Simulation summary

crystal	space group	case	functional	remark	result
wurtzite ZnO with Mg on 33.3% of the cation sites	-	(0001) film at -1% biaxial strain, one quasi-random Zn32Mg16O48 cell, lowest unconstrained path found for polarization reversal in 48 formula units	DFT (r2SCAN)	not checked against measurements	energy barrier for polarization reversal 59.3 meV per formula unit
a-InGaZnO (In:Ga:Zn = 5:1:6)	-	O atom (neighbours Zn at 1.93 Å (which has 4 O), Zn at 2.10 Å (4 O), In at 2.13 Å (5 O), In at 2.42 Å (4 O); 3.05 Å from the defect) at an O vacancy holding one H (charge -1; as H on metal; the missing O was bonded to 2 In and 2 Zn; nearest metals In at 1.6 Å, In at 1.9 Å, In at 2.5 Å, Zn at 2.5 Å and Zn at 2.8 Å)	DFT (r2SCAN)	such values missed their lab check; a learned potential made the glass; it may ionize in a larger cell; metals trap two of the electrons, and in HSE06 such forms are almost never as stable as charge +1; includes a lasting rearrangement of the glass	electric quadrupole coupling constant C_Q of the O-17 nucleus -2.51 MHz; asymmetry parameter η of the electric field gradient tensor 0.65
monoclinic HfO2	P21/c	In on Hf's site next to interstitial H, charge 0, C1 symmetry, atom: the defect's H, with 1 O and 1 Hf as neighbours	DFT (r2SCAN)	-	O-H-Hf angle 65 degrees; H···O distance to the nearest acceptor that the O–H bond points toward 1.99 Å; donor–acceptor distance d(O···O) for the closest acceptor faced by O–H 2.62 Å; O–H···O bond angle for the closest acceptor that O–H points towards 120 degrees
third intermediate in the aqueous cleavage of the Ge-O bond of GeF3-OGe(OH)3 (a cluster model of GeO2) by H3PO4	-	3 further explicit waters, etchant at 1 mol/L, associative path; at this point: adduct	ωB97M-V/SMD//B3LYP-D4	-	bond order (Wiberg) of the Ge–O linkage to the departing fragment 0.41; partial charge on the central Ge from IAO population analysis 1.82 e; partial charge on the leaving oxygen from intrinsic atomic orbital analysis -0.79 e
Ni(CO)4* fragmentation step giving Ni(CO)3* + CO* on a NiSi(111) slab with an Ni/Si mixed termination	-	-	optB88-vdW//rev-vdW-DF2	this method puts whole depositions too far uphill	reaction energy at infinite separation of the adsorbed species -0.66 eV
TiO2 (anatase, 8 f.u.) with Ti partially replaced by 1 Sr and 2 Ta	-	lowest arrangement found, stress-free, space group P1, the ideal anatase cell's axes a ≤ b, single domain at 0 K and fixed strain	DFT (LDA)	the same calculation in r2SCAN+rVV10 missed its lab check; the cell is polar, so this may be a frozen ferroelectric's response	dielectric constant along b between fields of ±1 MV/cm 48.1; induced polarisation along the b axis at 1 MV/cm, in the stiffer sense 3.97 μC/cm2; energy stored per unit volume in a 1 MV/cm field along the stiffer of the ±b directions 1.94 J/cm³; induced polarisation along the b axis at 1 MV/cm (softer polarity) 4.37 μC/cm2; Wst (1 MV/cm, E ∥ b, softer sense) 2.19 J/cm³
reaction NH2* + NH* → NH3* + N* on Hf/N-terminated HfN(100)	-	-	harmonic transition-state theory on rev-vdW-DF2	this method missed its lab check on barriers; the program warned about an electronic state	log10 k_fwd (s⁻¹ per site, unit coverages) at 200 °C -1.7; log10 k_fwd (s⁻¹ per site, unit coverages) at 300 °C 1.1; log10 k_fwd (s⁻¹ per site, unit coverages) at 400 °C 3.0
CH3CHCHCH2* → CH2CHCHCH2* + H* on Rh(211)	-	-	harmonic transition-state theory on r2SCAN+rVV10//rev-vdW-DF2	the same calculation in rev-vdW-DF2 missed its lab check on barriers; the slab's lower magnetic state isn't used	log10(kf/s⁻¹) at 200 °C 11.5; log10(kf/s⁻¹) at 300 °C 11.6; log10(kf/s⁻¹) at 400 °C 11.8; common logarithm of the rate constant of the back reaction in s⁻¹ per site, at 300 °C and unit coverages 6.9
hexafluorobutadiene adsorbed on a free monolayer of MoS2, with one top S in 16 missing	-	coverage 0.72 per nm², intact	r2SCAN+rVV10	-	surface distortion energy 0.00 eV; E(adsorbate in adsorbed geometry) − E(relaxed free adsorbate) 0.00 eV; E_int between the deformed adsorbate and surface -0.48 eV; Ec^nl contribution to E_ads -0.35 eV
gaseous S(NH2)2	-	name: diamidosulfur	ωB97M-V without VV10//ωB97X-D3(BJ)	-	permanent dipole moment 3.02 D
diffusion of the Sc self-interstitial along the coincidence interface of Al3Sc(111) with O-terminated α-quartz SiO2(0001)	-	matched at 3:4 surface cells, rotated by 30°, SiO2 strained by 1.7% and 1.7%	DFT (r2SCAN)	this method missed its lab check; an idealized interface; metastable, as the host can rebuild around the defect; a path might leave an antisite behind; may depend on the cell's width; a lower structure may exist	migration barrier along [10-1] 1.87 eV; migration barrier along [-12-1] 1.87 eV
hydroxylated β-Ga2O3(010), with 5.8 terminal OH and 5.8 bridging OH per nm²	-	surface O atom (bonded to H and Ga; accepting 2 H bonds from O, donating an H bond to O; 0.2 Å below the surface's top heavy atom; one of 6 alike)	PBEsol ΔSCF on r2SCAN+rVV10 geometries	its lab check passed, but had no case like this	EB(O 1s) (E_vac = 0, calibrated to one experimental line) 536.31 eV; ΔBE(O 1s) vs. the substrate peak 0.54 eV